First-principles data

* AgPbSeF (space group P4/nmm), (100) surface, 12.3 Å film: HSE06 hybrid DFT surface energy σ 0.32 J m-2
* CuIn, (10-10) film, about 11 Å thick, with Al for the outermost In: GGA-PBEsol vacuum work function 4.54 eV